First-principles data

r2SCAN meta-GGA gives MgZrPt (#62) a formation energy of -0.83 eV atom⁻¹.
r2SCAN+U gives Cs$_{2}$ZnCoO$_{4}$ (#70) a formation energy of -1.36 eV atom⁻¹.
r2SCAN meta-GGA predicts that Mg$_{2}$CrRh$_{5}$B$_{2}$ (#127) has a formation energy of -0.51 eV atom⁻¹.
r2SCAN meta-GGA predicts that NiIr8 (I4/mmm) has a formation energy of 0.03 eV atom⁻¹.
r2SCAN meta-GGA predicts that TiW (#57) has a formation energy of 0.02 eV atom⁻¹.
r2SCAN meta-GGA predicts that MgPdGa$_{6}$ (#12) has a formation energy of -0.14 eV atom⁻¹.
r2SCAN meta-GGA gives Pt$_{2}$Cu$_{5}$Au$_{2}$ (#12) a formation energy of -0.05 eV atom⁻¹.
r2SCAN+rVV10 gives C$_{3}$H$_{6}$N$_{8}$ (#2) a formation energy of 0.04 eV atom⁻¹.
r2SCAN meta-GGA predicts that Y5AgAl4 (P4/mmm) has a formation energy of -0.41 eV atom⁻¹.
r2SCAN meta-GGA predicts that Ag$_{3}$Sc$_{3}$ZrS$_{8}$ (#166) has a formation energy of -1.48 eV atom⁻¹.
r2SCAN+rVV10 gives Ag2GeTe3 (Imm2) a formation energy of -0.04 eV atom⁻¹.
r2SCAN meta-GGA gives YZn$_{2}$Ga (#38) a formation energy of -0.49 eV atom⁻¹.